Compound, Symmetry, System, expt., Theory, Remark, Computed bandgap [eV]
ordered Hf0.5Ti0.5O2, I-4m2, -, "Hf0.5Ti0.5O2 (orthorhombic, Pbcn): optical gap = 3.42 eV (film, as deposited, indirect allowed transition, XPS Hf:Ti 0.48:0.52, optical absorption)", r²SCAN+D3(BJ)-ATM, -, 2.6
Rb2CdF2I2, I4/mmm, -, -, r2SCAN meta-GGA, -, 3.1
LuCoH6, R-3m, -, -, MS2, -, 1.9
GaNbO4, F-43m, on the lattice of AlNbO4, -, DD-RSH-CAM, -, 9.5
YAgTe2, P3m1, -, -, r2SCAN meta-GGA, -, 1.4
CsSnAlF6, P1, -, -, DD-r²SCANH, -, 7.9
monoclinic NiP2, -, ε_biax = +1.5% in the (010) plane, "unstrained NiP2 (C2/c): optical gap = 0.73 eV (300 K, direct)", M06-SX, "doubtful: the k-points may have missed a band edge, or a crossing of bands", 1.4
2H-NbS2, P6_3/mmc, "(0001) biaxial strain, ε_∥ = +2.4%, ε_⊥ = 0", "unstrained NbS2 (2H, P63/mmc): band gap = 0 eV (a metal, no gap)", rVV10, -, 0.0
CaMg3Te4, Pm-3m, -, -, HSE06 hybrid DFT, -, 0.9
SbSe2S3F, P1, in the unit cell of AsSe2S3F, -, GW (G₀W₀@r²SCAN), -, 1.5
Y2Mn2CSi2, C2/m, at p = 1.5 GPa, -, HISS, -, 0.0
In2Ga4PSb5, P3m1, -, -, HISS, -, 0.5